DFT results

formula & system & theory & result \\
\hline
the fourth transition state in the aqueous cleavage of the Hf-O bond of Hf(OH)3-OHf(OH)3 (a cluster model of HfO2) by HO2⁻ (keeping its O-O bond) & 3 further explicit waters, etchant at 1 mol/L, a path on which the metal first binds the new group; at this point: Hf-O breaks & ωB97M-V/SMD//B3LYP-D4 & Wiberg index of the scissile Hf–O bond to the leaving group 0.07; IAO net charge q(Hf) of the central atom 1.70 e; leaving-oxygen IAO charge -0.86 e \\
first transition state in the aqueous cleavage of the Hf-O bond of Hf(OH)3-OTi(OH)3 (a cluster model of doped or mixed HfO2) by HCl & 3 further explicit waters, etchant at 1 mol/L, its parts already together, a path on which the metal first binds the new group; at this point: Hf-Cl forms & ωB97M-V/SMD//B3LYP-D4 & Wiberg index of the scissile Hf–O bond to the leaving group 0.50 \\